First-principles data

crystal & symmetry & case & theory & result \\
\hline
Cs2HgRb2Sb2 & R-3m & - & HSE06 & calculated minimum direct band gap 1.422 eV; directional harmonic mean hole mass ⟨1/mh*⟩⁻¹ 1.210 m₀ \\
In3GaSe3S & R3m & +2.4% shear strain between [11-20] and [0001] & rev-vdW-DF2 & elastic strain energy 0.482 meV per atom; shearing stress 0.227 GPa \\
lithiotantite (LiO8Ta3) & - & - & r2SCAN & average distance from the Ta site to the atoms in its nearest-neighbour shell 1.986 Å \\
CaHfLa2O6 & R-3 & - & AM05 & calculated minimum direct band gap 4.585 eV \\
diphosphorus trisulfide & P2_1/m & - & r2SCAN+D3(BJ) & reflectance at 589 nm 53.45 %; n at 589 nm 3.616; optical extinction coefficient at a wavelength of 589 nm 3.125; n at 193 nm 1.661; optical extinction coefficient at a wavelength of 193 nm 1.831 \\
HfNNb2 & P4/nmm & - & r2SCAN & Voigt–Reuss–Hill shear modulus 59.44 GPa; Young's modulus E in the Hill approximation 162.6 GPa; elastic stiffness c11 281.9 GPa; elastic stiffness c12 160.4 GPa; elastic stiffness c13 161.9 GPa; elastic stiffness c33 319.1 GPa \\
BrCN & I4mm & - & N12 & calculated minimum direct band gap 5.447 eV \\
CdO & Fm-3m & +2.25% uniaxial strain along [001], other dimensions held & PET-OMAD-S (machine-learned potential) & elastic strain energy 3.807 meV per atom; uniaxial stress σ (positive in tension) 4.026 GPa \\